| Crystal | Space group | Method | Result |
|---|---|---|---|
| PaCu<sub>4</sub>Si<sub>3</sub> | P4/mmm | r²SCAN | electric field gradient (EFG) V<sub>zz</sub> at copper nuclei -1.66 ×10²¹ V/m²; asymmetry parameter η of the Cu EFG tensor 0.44; Cu quadrupolar coupling constant C<sub>Q</sub> (absolute value) 8.84 MHz; highest NQR transition frequency for Cu 4.56 MHz |
| As1 Cl6 K2 Rb1 | R3, no. 146 | r2SCAN+rVV10 | electron effective mass in the ab plane 2.4 m_e; electron effective mass along the c axis 1.8 m_e |
| SrNi<sub>5</sub>As<sub>3</sub> | Cmcm | r²SCAN | partial DOS of Sr 4d states at E<sub>F</sub> per eV and Sr atom 0.26; partial DOS of Ni 3d states at E<sub>F</sub> per eV and Ni atom 0.60; partial DOS of As 4s states at E<sub>F</sub> per eV and As atom 0.028; partial DOS of As 4p states at E<sub>F</sub> per eV and As atom 0.34 |
| CaPd<sub>2</sub>Si<sub>2</sub> | P4/nmm | r²SCAN | volume 17.4 Å³ per atom |